Simulation summary

α-Al2O3 (#167), V(Al) defect, overall spin moment 2 μB when the defect charge is +1, 3 μB when it is 0, metastable arrangement when it is 0 by HISS (remark: a lower electronic state was found; such values missed their lab check) => vertical emission energy for recombination of a conduction band electron with the defect in charge state +1 2.16 eV, vertical photoionization energy for electron emission from charge state 0 9.41 eV, Franck-Condon photoionization energy for hole release from charge +1 7.29 eV
Sn–N bond scission in Sn(OH)3-NHSn(OH)3 (oxidized Sn nitride surface cluster) by aqueous H2O2 with retention of the O–O bond, 3 additional explicit water molecules, 1 M etchant, pathway in which the metal first binds the incoming group by r2SCAN-D4/SMD//B3LYP-D4 (remark: this method missed its lab check; a lower path may exist; the metal has fewer neighbors than in many solids, so may react far more easily than its film; the metal may hold too few waters; ωB97M-V's barriers on metals are below measured ones; forms with a further bridge, which can be much lower, were left out) => Gibbs free energy of activation ΔG‡ at 25 °C for the greatest climb from the reactants or any previously reached minimum 97.7 kJ/mol, log10 of the Eyring rate constant per bond (s⁻¹) at 25 °C and 1 M etchant -4.3
TaF4 + F⁻ channel of DEA to gaseous TaF5 by PBE0-D3(BJ)//ωB97X-D3(BJ) (remark: not checked against measurements) => thermodynamic threshold (T = 0 K) 2.66 eV
gas-phase reaction of Ru(CO)3 with NH3 giving the oxidative-addition product RuH(NH2)(CO)3 by ωB97X-D3(BJ) => ΔS‡(298 K, 1 bar) relative to separated reactants on the singlet surface -159.5 J/(mol K), zero-point energy correction to the activation enthalpy from separated reactants (singlet pathway) -1.1 kJ/mol
amorphous In-Ga oxide (In:Ga = 2:1), In atom (bonded to 5 O; 3.54 Å from the defect) at an O vacancy (charge +2; the missing O was bonded to 1 In and 2 Ga; nearest metals Ga at 2.1 Å, In at 2.4 Å, Ga at 2.6 Å, In at 3.3 Å and In at 3.3 Å) by r2SCAN (remark: such values missed their lab check, which had only other elements; a learned potential made the glass) => indium-115 quadrupolar coupling C_Q 213 MHz, asymmetry parameter η of the electric field gradient tensor 0.48
SiGe:Tl (F-43m, [Tl] = 1.5×10²¹ cm⁻³, 6.25% of the Si sublattice), ordered alloy, periodic array of neutral dopants, at the undoped r2SCAN lattice, no spin-orbit coupling by HSE06 on r2SCAN geometries (remark: not checked against measurements) => penetration of the Fermi level into the valence band 0.391 eV, depth of EF below the CB edge 1.230 eV
*CCHCHCCCHO + *O → *CCHCHCCCO + *OH on Ir(211) by harmonic transition-state theory on RPBE//rev-vdW-DF2 => 200 °C forward rate constant per site at unit coverages, log10(k/s⁻¹) -4.2, 300 °C forward rate constant per site at unit coverages, log10(k/s⁻¹) -1.2, 400 °C forward rate constant per site at unit coverages, log10(k/s⁻¹) 1.0, 300 °C reverse rate constant per site at unit coverages, log10(k/s⁻¹) -2.2
a-InGaO (In:Ga = 3:1), O atom (bonded to 3 In and 1 Ga; 2.80 Å from the defect) at an O vacancy holding two H (charge +2; as one H on metal and a hydroxyl; the missing O was bonded to 1 In and 2 Ga; nearest metals In at 1.8 Å, Ga at 1.8 Å, Ga at 2.7 Å, Ga at 2.9 Å and Ga at 3.5 Å) by LAK on r2SCAN geometries (remark: such values missed their lab check; a learned potential made the glass) => ¹⁷O NMR quadrupolar coupling parameter C_Q 3.06 MHz
gas-phase dissociative electron attachment e⁻ + MoCpCl(CO)3 → MoCl(CO)3 + Cp⁻ by ωB97M-V//ωB97X-D3(BJ) (remark: not checked against measurements) => thermodynamic threshold (T = 0 K) 1.67 eV
ligand-exchange channel of the gas-phase GaF3 + SiH3N(CH3)2 reaction leading to Ga(N(CH3)2)F2 + SiH3F by ωB97M-V//ωB97X-D3(BJ) (remark: not checked against measurements) => ΔH_rxn at 298 K -56.8 kJ/mol, Gibbs free energy of reaction at 100 °C and 1 bar -53.9 kJ/mol, Gibbs free energy of reaction at 200 °C and 1 bar -52.8 kJ/mol, Gibbs free energy of reaction at 300 °C and 1 bar -51.5 kJ/mol, Gibbs free energy of reaction at 400 °C and 1 bar -50.2 kJ/mol
clean copper (111) surface, reaction RuO4 → RuO4* (between the inhibitors) at a full inhibitor layer of 1-hexyne (bound by BuCCH → C6H9* + ½ H2; 6.1 per nm²), slab cell with a surface area of 1.48 nm² by r2SCAN+rVV10 (remark: not checked against measurements; the inhibitors move aside, over an unknown barrier) => energy of the adsorbed products relative to the separated reactants -1.94 eV
WC (#187), unsupported nanowire of diameter 0.6 nm with its axis along [2-1-10], made, wire stoichiometry W4C4, 8 atoms in the 1D unit cell by PBEsol on rescaled r2SCAN geometries (remark: this method missed its lab check on elements' work functions) => work function Φ 4.76 eV
Ta single atom on suspended monolayer h-BN containing a four-atom vacancy cluster (B + 3 nearest neighbours), adsorption site, 68-atom periodic sheet by HSE06+rVV10 on r2SCAN+rVV10 geometries => E_HOMO vs. vacuum level on the side with the atom -4.07 eV, lowest unoccupied level relative to vacuum on the atom side -2.45 eV
methylated amorphous SiO2 as a model for SiOCH, with 2.8 Si–CH3 nm⁻² and 1.4 OH nm⁻², reaction O-H* + MoO2Br2 → O-MoO2Br* + HBr, slab cell with a surface area of 1.45 nm² by rev-vdW-DF2//r2SCAN+rVV10 (remark: not checked against measurements; one patch of a glass that a learned potential made; the slab may have a lower form) => energy of the adsorbed products relative to the separated reactants -0.27 eV, reaction energy from the separated reactants to the separated products 0.03 eV, ΔE_des (gaseous product) 0.30 eV
wurtzite AlN with Lu on 16.7% of the cation sites, (0001) film at +2% biaxial strain, one quasi-random Al40Lu8N48 cell, uniform polarization reversal through the layered hexagonal structure by PBEsol (remark: the same calculation in r2SCAN+rVV10 missed its lab check; real films switch at far lower fields) => intrinsic coercive field from max. dE/dP along the path, forward switching 21.4 MV/cm, intrinsic coercive field for backward switching, from the steepest slope of the energy path 21.5 MV/cm
4H-SiC (#186), F(C) defect, 4H polytype, charge +2, spin 1/2, on the quasi-cubic site of C, about Cs symmetry, nucleus: F with 2 Si at 1.87 to 1.90 Å, part of the defect, 2.5 Å from the atom with the most spin by PBEsol on HSE06 geometries (remark: this charge is never the stable one) => spin density integrated over the atom's Voronoi cell 0.113 electrons
Sr2Nb5O9 (#123), r²SCAN geometry by LAK => vF (Fermi-surface average) 5.74 ×10⁵ m/s
glassy InGaZnO4, In atom (bonded to 4 O and 1 H; to 4 O without the defect; 1.81 Å from the defect) at an O vacancy holding one H (charge -1; as H on metal; the missing O was bonded to 3 In and 1 Ga; nearest metals In at 1.6 Å, In at 1.8 Å, In at 2.2 Å, Zn at 3.5 Å and Ga at 3.6 Å) by r2SCAN (remark: not checked against measurements; a learned potential made the glass; metals trap two of the electrons, and in HSE06 such forms are almost never as stable as charge +1; without the cell's charged background, about 0.2 eV higher per unit of positive charge; with the core hole its sign may differ) => initial-state In 1s binding energy relative to the average for indium in the defect-free film -0.13 eV, initial-state ΔBE(In 1s) vs. the same atom without the defect -0.01 eV
bare Ru(0001), bis(2,4-dimethylpentadienyl)ruthenium adsorbed on a full inhibitor layer of aniline (bound by aniline → C6H6N* + ½ H2; 1.9 per nm²), less one molecule per cell,, 1.57 nm² cell, gas at 10 Pa by transition-state theory on r2SCAN+rVV10 (remark: not checked against measurements; with estimated vibrations) => log10 of the equilibrium site occupancy (fraction of sites) by the intact molecule at 250 °C, neglecting reactions 0.0
amorphous In-Ga-Zn-O (In:Ga:Zn = 3:1:2), O atom (bonded to 2 Ga and 1 Zn; 2.80 Å from the defect) at an O vacancy holding one H (charge +1; as H on metal; the missing O was bonded to 1 In, 1 Ga and 2 Zn; nearest metals Ga at 1.7 Å, In at 2.2 Å, Zn at 2.9 Å, Zn at 3.0 Å and Zn at 3.0 Å) by r2SCAN (remark: such values missed their lab check; a learned potential made the glass; includes a lasting rearrangement of the glass) => ¹⁷O NMR quadrupolar coupling parameter C_Q 4.14 MHz, asymmetry parameter η of the electric field gradient tensor 0.74
Sc + Sb system (two neutral atoms in free space), lowest-energy state found, with respect to the isolated atoms by scalar-relativistic ωB97M-V (remark: not checked against measurements) => pair potential V(r) at r = 0.6 Å 1039.8 eV, pair potential V(r) at r = 0.7 Å 609.1 eV, pair potential V(r) at r = 0.8 Å 380.8 eV, pair potential V(r) at r = 0.9 Å 250.5 eV, pair potential V(r) at r = 1 Å 169.3 eV, pair potential V(r) at r = 1.1 Å 115.2 eV
β-Si3N4, Rh(i) defect, overall spin moment 0 μB when the defect charge is -1, 1 μB when it is -2 by r2SCAN (remark: one charge is never the lowest (negative U)) => configuration coordinate displacement ΔQ for the -1/-2 transition 2.13 amu^½ Å, maximum atomic displacement between charge states -1 and -2 0.17 angstrom
aqueous cleavage of the Si-O bond of SiH2(OH)-OSiH3 (a cluster model of hydrogen silsesquioxane) by acid hydrolysis with H3O⁺, 3 extra explicit H2O, [etchant] = 1 M, associative pathway by r2SCAN-D4/SMD//B3LYP-D4 (remark: this method missed its lab check; in ωB97M-V/SMD it lies below a neighboring minimum, so is no barrier from that side; probably too high, as the hydronium must stay beside the bond) => ΔG at 25 °C from the separated reactants to the first transition state (Si–O bond formation with hydrogen transfer) 74.5 kJ/mol, G(TS2) − G(separated reactants) for Si–O bond breaking with H transfer at 25 °C 70.8 kJ/mol
polar orthorhombic (Pca21) Hf0.5Zr0.5O2 with Al on 6.25% of the cation sites, Si on 3.12% of the cation sites and compensating vacancies on 1.56% of the O sites, stress-free, one quasi-random Zr15Hf14Al2SiO63 cell, single domain, axis 1 the long one and 3 along the polarization as counted from fluorite by PBEsol (remark: not checked against measurements) => C44 69 GPa, C55 23 GPa, C66 81 GPa
an isolated pair of neutral Ir atoms, lowest electronic state found, relative to the separate atoms by scalar-relativistic Hartree-Fock (remark: not checked against measurements; lacks spin-orbit coupling, which matters here) => pair potential V(r) at r = 1.8 Å 7.056 eV, pair potential V(r) at r = 2 Å 1.965 eV, pair potential V(r) at r = 2.2 Å 0.236 eV
HNMe2 adsorbed on diamond(100)-(2×1), with one H on each dimer atom, coverage 0.99 per nm², intact by rev-vdW-DF2//r2SCAN+rVV10 (remark: not checked against measurements) => adsorption energy (negative if bound) -0.26 eV
amorphous WO3 with 4.1 OH per nm² (a model of tungsten's native oxide), reaction Hf(NMe2)4 → Hf(NMe2)3* + NMe2* (Hf(NMe2)4 = tetrakis(dimethylamido)hafnium), 1.46 nm² cell, gas at 10 Pa by transition-state theory on rev-vdW-DF2//r2SCAN+rVV10 (remark: this method missed its lab check on sticking probabilities; a lower path may exist; one patch of a glass that a learned potential made; the product can fall back, so it assumes a further step that takes 1 s; with estimated vibrations) => log10 of the net rate per site in s⁻¹ at 150 °C, for this reaction in the absence of competing ones -0.6, log10 of the net rate per site in s⁻¹ at 250 °C, for this reaction in the absence of competing ones -3.8, log10 of the net rate per site in s⁻¹ at 350 °C, for this reaction in the absence of competing ones -6.2, log10 of the net rate per site in s⁻¹ at 450 °C, for this reaction in the absence of competing ones -7.9
rutile SnO2 (#136), Sb(Sn)-V(O) associate, charge +1, atom: O with 2 Sn at 2.04 to 2.07 Å and 1 Sb at 2.13 Å, 2.1 Å from the defect by r2SCAN (remark: the vacancy's electrons may be shared out unevenly) => O Bader charge q (ground state) -1.26 e, change in O Bader charge relative to the perfect crystal 0.03 e
bare TiN(100), Cl atom (bonded to Si, and to Ti of the surface) of intact adsorbed SiMe3Cl, coverage 0.86 per nm² by r2SCAN ΔSCF on r2SCAN+rVV10 geometries (remark: not checked against measurements; at best metastable, as a reacted form is lower) => initial-state part of the Cl 2p3/2 shift (relative to Cl bonded to Si in gaseous SiMe3Cl, after adding the adsorbate-free surface's work function) 0.85 eV
Ta single atom on defective free-standing 1H-MoTe2 monolayer with one missing Mo atom by rev-vdW-DF2 on r2SCAN+rVV10 geometries (remark: not checked against measurements; a trap on the path costs more to leave; leaving the opening costs more) => Eb for penetration through the sheet, from the landing site 0.09 eV
gas-phase dissociative ionization e⁻ + HfMeCl2 → HfCl2⁺ + CH3 + 2 e⁻ by ωB97M-V//ωB97X-D3(BJ) (remark: not checked against measurements) => thermodynamic threshold (T = 0 K) 10.70 eV
gas-phase dissociative ionization e⁻ + hfac → CF3CCHC(O)CF3 + O⁺ + 2 e⁻, parent molecule: the neutral radical of the hexafluoroacetylacetonato ligand by B2GP-PLYP-D3(BJ)//ωB97X-D3(BJ) (remark: not checked against measurements) => thermodynamic threshold (T = 0 K) 18.85 eV